First-principles data

D1a WNi4 by RPBE (remark: not checked against measurements) → product ρλ of resistivity and mean free path (constant mean free path, along a) 15.0 ×10⁻¹⁶ Ω m², product ρλ of resistivity and mean free path (constant mean free path, along c) 9.25 ×10⁻¹⁶ Ω m², product ρλ of resistivity and mean free path (constant mean free path, averaged over directions) 12.4 ×10⁻¹⁶ Ω m²